crystal	space group	case	measured	functional	remark	result
SrPdTe	P63/mmc, #194	neutral Pd_Te defect, 24-atom supercell, elemental reference states	-	PBEsol	-	formation enthalpy 2.56 eV
WTi2O6(10-10)	P-31m, #162	17.2 Å slab	-	r2SCAN	-	net magnetization 0.22 Bohr magnetons per atom
InSbTe3	P2/m, #10	free-standing 2D crystal, layer number N = 1	-	rev-vdW-DF2	doubtful	E_vac − E_F 5.35 eV
V2Te3	-	Bi_Te defect (site 1 of 3) in a sheet, dopant: Bi, 5.56%	-	HSE06	doubtful	E_vac − E_F 4.69 eV
GeBi4STe6	P-3m1, #164	Cl_Te defect (site 3 of 3), substitution level 1/18	-	rVV10	-	calculated max. energy gap near E_F 0.325 eV; calculated energy gap between occupied and unoccupied states 0.000 eV
MgLa3O	Pm-3m, #221	neutral V_La defect, 40-atom supercell, elemental reference states	-	r2SCAN	doubtful	formation enthalpy 1.69 eV
Ag3Al	P-6m2, #187	-	Ag3Al (Mn type (cP20), P4332): density 8.7 g/cm³	r2SCAN	-	a 2.908 Å; lattice constant c 9.150 Å; theoretical density 8.688 g/cm³; mean NN distance 2.793 Å; minimum nearest-neighbour distance 2.755 Å
Zr8NO3	C2/m, #12	neutral V_Zr defect (site 2 of 3), supercell size: 36 atoms	-	r2SCAN	-	DOS within ~0.4 eV of E_F 0.496 states/eV per atom
CuTi2Bi3	P-4m2, #115	neutral Cu_Bi defect (8-fold site), 24-atom supercell, elemental reference states	-	PBEsol	-	formation enthalpy 1.54 eV
WTiO4(100)	P21212, #18	7.0 Å slab	-	r2SCAN	-	surface energy γ 1.47 J/m^2
SrMoO4	I41/amd	-	SrMoO4 (tetragonal, I41/a): density 4.701 g/cm³ (298 K)	HSE06	-	theoretical density 4.053 g/cm³; mean NN distance 1.888 Å; a 7.697 Å; lattice constant c 6.847 Å; Mo–neighbour distance averaged over the 4 closest atoms 1.757 Å
Heusler TiCu2Al	-	Zr_Cu defect, substitution level 1/16	-	r2SCAN	-	a 6.046 Å; average distance from the impurity site to the 8 nearest atoms 2.725 Å; volumetric strain based on volume per atom 3.326 %
BaMgIn3Ga	P3m1, #156	-	-	PBEsol	-	average volume per atom 26.6 Å3/atom
InGa2P3	C2, #5	neutral In_i defect, supercell size: 36 atoms	-	HSE06	-	calculated max. energy gap near E_F 1.111 eV; calculated energy gap between occupied and unoccupied states 0.000 eV
Pb2SnSSe2	P-3m1	(11-20) surface, 4.2 Å film	-	HSE06	-	EA 3.07 eV
MnAgIn2Se4	I-42m, #121	-	-	vdW-DF2	-	DOS within ~0.4 eV of E_F 0.310 states/eV per atom; spin polarisation in the vicinity of the Fermi level -51.20 %; largest single-site spin moment (m_max) 4.213 μ_B